Computed values

When a C atom (in a molecule with no bond to the surface; bonded to H and 2 C; one of 5 alike) of intact adsorbed aniline on CH3-functionalized a-SiO2 with 4.1 Si-CH3 sites per nm² (coverage 0.69 per nm²) is calculated with r2SCAN on r2SCAN+rVV10 geometries (remark: one small patch, and a learned potential made the glass), the C Bader charge (ground state) is -0.18 e, the q_Bader(C) with the core hole (hole charge included) is -1.28 e, the extra electrons in the adsorbate's Bader volumes with the core hole relative to the ground state (overestimate of charge transfer) is 0.07 and the max–min spread in initial-state C 1s chemical shifts among like atoms is 0.29 eV.
When a C atom (in C5H7O2; bonded to H and 2 C) of reacted acetylacetone (enol) (split into C5H7O2 (on Zn) and H (on O)) on hydroxylated wurtzite ZnO(0001) (5.6 bridging OH/nm²) (coverage 0.92 per nm²) is calculated with r2SCAN on r2SCAN+rVV10 geometries (remark: the slab has an unscreened polarization field; other products may be lower), the C Bader charge (ground state) is 0.07 e, the q_Bader(C) with the core hole (hole charge included) is -1.24 e and the extra electrons in the adsorbate's Bader volumes with the core hole relative to the ground state (overestimate of charge transfer) is 0.17.
When a C atom (bonded to 2 H, C and S) of intact adsorbed EtSH on bare (-111) surface of monoclinic ZrO2 (coverage 0.75 per nm²) is calculated with r2SCAN on r2SCAN+rVV10 geometries, the C Bader charge (ground state) is -0.04 e, the q_Bader(C) with the core hole (hole charge included) is -1.06 e and the extra electrons in the adsorbate's Bader volumes with the core hole relative to the ground state (overestimate of charge transfer) is 0.17.
We ran r2SCAN on r2SCAN+rVV10 geometries on a C atom (in C4F6, which has no bond to the surface; bonded to 2 F and 2 C; one of 2 alike) of reacted octafluorocyclobutane (split into C4F6 (with no bond to the surface) and 2 × F (on Si)) on bare Pnma-NiSi(010) (shortest cell edge along b) (coverage 0.89 per nm²) (remark: the thin slab distorts; the surface is metastable, as it has a lower form; other products may be lower; a charge-transfer final state, so the main line may lie higher) and found that its q_Bader(C) with the core hole (hole charge included) is 0.25 e and its extra electrons in the adsorbate's Bader volumes with the core hole relative to the ground state (overestimate of charge transfer) is 0.52.
When a C atom (bonded to H and 2 C, and to 2 Ir of the surface) of intact adsorbed (1,3-cyclohexadiene)(methylcyclopentadienyl)iridium on clean Ir(111) (coverage 0.98 per nm²) is calculated with r2SCAN on r2SCAN+rVV10 geometries (remark: partly dissociated, with a bond stretched by over 18%), the C Bader charge (ground state) is -0.25 e, the q_Bader(C) with the core hole (hole charge included) is -1.14 e and the extra electrons in the adsorbate's Bader volumes with the core hole relative to the ground state (overestimate of charge transfer) is 0.92.
When a C atom (in CH3; bonded to 3 H, and to Al of the surface; one of 2 alike) of reacted GaMe3 (split into CH3Ga (on O) and 2 × CH3 (on Al)) on pristine α-Al2O3(0001) (coverage 0.73 per nm²) is calculated with r2SCAN on r2SCAN+rVV10 geometries (remark: other products may be lower), the C Bader charge (ground state) is -0.69 e, the q_Bader(C) with the core hole (hole charge included) is -1.34 e, the extra electrons in the adsorbate's Bader volumes with the core hole relative to the ground state (overestimate of charge transfer) is 0.18 and the max–min spread in initial-state C 1s chemical shifts among like atoms is 0.08 eV.
When nitrogen replacing carbon (N_C) in 4H-carborundum (space group P6_3mc, #186) (4H polytype, charge +1, on the C site with 4 Si at 1.88 to 1.90 Å, atom: C with 4 Si at 1.86 to 1.91 Å, 3.1 Å from the defect) is calculated with DFT-r2SCAN, the net Bader charge on C in the ground state is -2.73 e and the change in C Bader charge relative to the perfect crystal is 0.00 e.
When a C atom (in C3H9HfO3; bonded to 3 H and O; one of 3 alike) of the adsorbed product of the step O-H* + Hf(OMe)4 → O-Hf(OMe)3* + MeOH on hydroxylated m-HfO2(-111) slab with 2.3 singly coordinated and 2.3 bridge-bonded OH groups per nm² of surface (coverage 0.76 per nm²) is calculated with r2SCAN on r2SCAN+rVV10 geometries (remark: the product may have lower forms), the C Bader charge (ground state) is 0.58 e, the q_Bader(C) with the core hole (hole charge included) is -0.52 e, the extra electrons in the adsorbate's Bader volumes with the core hole relative to the ground state (overestimate of charge transfer) is 0.19 and the max–min spread in initial-state C 1s chemical shifts among like atoms is 0.27 eV.